Simulation summary

formula & space group & method & ω$_p$ [eV] & Fermi velocity v$_F$ (rms) [×10⁵ m/s] & λ × ρ$_0$ [×10⁻¹⁶ Ω m²] & minimum unscreened plasma frequency [eV] & maximum Drude plasma frequency [eV] & ρλ product along the best axis [×10⁻¹⁶ Ω m²] \\
\hline
TaMoC & P4/nmm & r2SCAN & 6.00 & 5.47 & 8.68 & 5.70 & 6.15 & 8.43 \\
Hf$_3$Zn$_2$Al & P4/mmm & r2SCAN & 3.75 & 4.31 & 15.9 & 2.42 & 4.27 & 12.2 \\
IrNb$_9$S$_{20}$ & P$\bar{1}$ & r2SCAN+rVV10 & 1.77 & 2.68 & 46.7 & 0.71 & 2.65 & 23.7 \\
ordered RhIn$_{0.2}$Al$_{0.8}$ & P4/mmm & r2SCAN & 4.61 & 6.66 & 18.3 & 4.51 & 4.66 & 16.7 \\
Ta$_2$Au & P4$_2$/mnm & r2SCAN & 2.57 & 2.35 & 20.5 & 1.83 & 3.61 & 11.9 \\
V$_7$Fe$_6$ & R$\bar{3}$m & r2SCAN & 2.79 & 2.04 & 14.5 & 2.62 & 3.10 & 12.3 \\
LiTl$_3$Sb$_2$Se$_6$ & C2/m & r2SCAN+rVV10 & 2.72 & 4.28 & 30.2 & 2.27 & 2.99 & 25.0 \\
ordered Li$_2$PtCd$_{0.5}$Zn$_{0.5}$ & P$\bar{4}$m2 & r2SCAN & 5.84 & 8.35 & 12.9 & 5.74 & 6.05 & 12.3 \\
Sr$_2$Pd$_2$Sn$_3$ & C2/m & r2SCAN & 3.79 & 5.35 & 20.3 & 3.60 & 4.04 & 17.6 \\
Ca2MgNi3Ge4 & P-4m2 & r2SCAN & 4.72 & 5.53 & 12.7 & 3.67 & 5.17 & 10.7 \\
La$_3$Cu$_2$Si$_3$ & Cmcm & r2SCAN & 1.96 & 2.00 & 27.8 & 1.44 & 2.25 & 21.5 \\
La$_4$YSb$_5$ & I4/m & r2SCAN+rVV10 & 1.19 & 4.63 & 165 & 1.18 & 1.20 & 164 \\
Zr$_3$Co$_8$Al & R3m & r2SCAN & 2.66 & 1.94 & 16.4 & 2.61 & 2.77 & 16.0 \\
Zr$_3$TaZn$_8$ & R3m & r2SCAN & 3.06 & 3.87 & 21.4 & 2.14 & 3.43 & 17.1 \\
CaMnCoSi$_2$ & I$\bar{4}$m2 & r2SCAN & 3.29 & 4.52 & 21.6 & 3.21 & 3.44 & 21.2 \\
EuY$_2$Te$_4$ & P2/m & r2SCAN+rVV10 & 0.51 & 1.75 & 508 & 0.21 & 0.62 & 380 \\
LaCrN$_2$ & Cmce & r2SCAN & 2.14 & 2.41 & 28.2 & 1.87 & 2.43 & 21.9 \\
Mg$_3$NiPt$_2$In$_3$ & P$\bar{6}$2m & r2SCAN & 5.23 & 7.75 & 15.0 & 4.83 & 5.42 & 14.8 \\
monoclinic UK3Rb2S6 & #12 & r2SCAN+rVV10 & 0.64 & 0.85 & 109 & 0.40 & 0.90 & 60.0 \\
La$_3$Mg$_7$Ir$_4$ & C2/m & r2SCAN & 2.90 & 4.16 & 26.1 & 2.46 & 3.24 & 20.7 \\
Mg$_2$Pd$_3$Sb$_2$ & R3m & r2SCAN & 5.23 & 7.12 & 13.1 & 5.15 & 5.27 & 12.8 \\
Rh$_2$NbGe & I4/mmm & r2SCAN & 4.31 & 4.52 & 12.8 & 4.27 & 4.39 & 11.9 \\
Ta$_6$FeRu & I4/mmm & r2SCAN & 4.34 & 5.11 & 14.8 & 3.33 & 4.76 & 12.4 \\
Ta$_3$Nb$_4$Au & Pmmm & r2SCAN & 5.07 & 4.40 & 9.17 & 4.55 & 5.73 & 7.23 \\